Calculated properties

## CuMnGaSe3 [Cm]
r²SCAN results
electron mass (along b): 0.15 m_e
electron mass (at 8° from the normal to the ab plane): 0.22 m_e
electron mass (at 8° from a): 0.29 m_e

## Ac2MnN4 [P2_1/m]
r²SCAN results
site moments (Mn): 0.81 μB

## PbTcCl6 [C2/m]
r2SCAN+rVV10 results
electrons per atom (filled shells, Pb 6s): 2.0
band centre from the valence band top (filled shells, Pb 6s): -6.63 eV
electrons per atom (filled shells, Pb 6p): 1.2
electrons per atom (filled shells, Tc 4d): 5.1
band centre from the valence band top (filled shells, Tc 4d): -2.90 eV
electrons per atom (filled shells, Cl 3p): 5.4

## Ba2AgAl2 [C2/c]
r²SCAN results
nearest neighbours (Ag–Al): 2.62 Å
nearest neighbours (Ba–Ag): 3.53 Å